Computed values

[r2SCAN+D3(BJ)] MoNbSe4 in Cm, ultrathin sheet, number of layers: 1: average nearest-neighbor distance ⟨dNN⟩ = 2.550 angstrom, distance between the outermost atomic planes = 3.355 angstrom, a-axis length = 3.395 angstrom, b = 5.878 angstrom
[r²SCAN] MoWTe4, arsenic at the tellurium position (next to 2 Mo and 1 W) in a sheet, 1 out of 24 (remark: doubtful): WF = 4.99 eV
[GGA-PBE] Pb5Se4Te in C2/m, (100) surface, 12.6 Å film: computed energy gap = 0.69 eV
[PET-MAD-S 1.6 (machine-learned potential)] (110)-oriented delta-TiH2 surface, 7.8 Å thick: surface energy σ = 1.57 J/m2
[GGA-PBE] gamma′-Co3Al: DOS near EF (about ±0.4 eV) = 1.459 states/eV per atom, degree of spin polarisation around EF = -52.81 %, largest local magnetic moment (spin contribution) = 1.158 μ_B
[GGA-PBEsol] AlGaN2 in P3m1, manganese at the aluminum position (site 2 of 3), 1 out of 12: net spin magnetisation per cell = 3.994 μ_B, largest local magnetic moment (spin contribution) = 3.436 μ_B
[GGA-PBEsol] (11-20)-oriented alpha-Ti surface, 5.8 Å thick: surface energy σ = 2.09 J/m2; vs lab value: Ti (P63/mmc): mean surface energy = 1.7 J/m²
[PET-OMat-S (machine-learned potential)] PtTe2 in P-3m1, neutral tellurium-on-platinum antisite defect, 27-atom simulation cell, Te-rich chemical potentials (remark: doubtful: it includes the strain energy of another functional's geometry): formation energy = 1.23 eV
[MACE-MPA-0 (machine-learned potential)] (11-20)-oriented AlTi2N surface in P6_3/mmc, 7.4 Å thick: surface energy σ = 2.18 J/m2
[GGA-PBE] WMoPb4O10 in Cm: heat of formation = -1.73 eV atom⁻¹
[optB88-vdW] TiPI in P3m1, selenium at the phosphorus position, 1 out of 9: net spin magnetisation per cell = 0.994 μ_B, largest local magnetic moment (spin contribution) = 0.146 μ_B
[GGA-PBE] (100)-oriented HfZrO4 surface in I-4m2, 8.0 Å thick: average nearest-neighbor distance ⟨dNN⟩ = 2.004 angstrom, min. internuclear distance = 1.931 angstrom